Computed values

| Crystal | Space group | System | Theory | Lowest optical phonon at the zone centre (negative if imaginary) [cm⁻¹] |
|---|---|---|---|---|
| CoNiAl2 | P4/mmm | - | MACE-MPA-0 (machine-learned potential) | 160.7 |
| ScLiO2 | P63/mmc | - | LDA | -150.0 |
| SrSn2Te3 | Immm | - | r2SCAN | -50.65 |
| SrAlGeH | P3m1 | under biaxial strain of +2% in the (10-10) plane, other dimensions fixed | PBEsol | 111.4 |
| KLaTi2O6 | C2/m | - | SevenNet-l3i5+D3(BJ) (machine-learned potential) | -28.09 |
| Bi2S2Se | R-3m | - | r²SCAN+D3(BJ) | 42.40 |
| Ga3Al2N4Sb | Cm | - | PET-OMat-S (machine-learned potential) | 89.39 |
| Ta5Mn4Ir | P4/mmm | - | PBEsol | 40.49 |
| Hf2MnRh | P4/mmm | - | PBEsol | 83.29 |
| CuRuAl12 | R-3 | - | MACE-MPA-0 (machine-learned potential) | 55.93 |
| Sc3BiTe5Se | P21/m | - | MACE-MPA-0 (machine-learned potential) | 23.79 |
| C7Br5N | Pc | - | rVV10 | 14.84 |